DFT results

monoclinic InGaAl₂N₄ (Pm), neutral V_N defect (next to 3 Al and 1 Ga), simulation box of 32 atoms by r²SCAN → average outward relaxation of the first-neighbor shell around the defect 0.072 Å, max. displacement of host atoms 0.135 Å
trigonal SnSi₅C₄Ge₂ (P3m1), neutral V_C defect (site 3 of 4), simulation box of 36 atoms by GGA-PBE → average outward relaxation of the first-neighbor shell around the defect -0.189 Å, max. displacement of host atoms 1.115 Å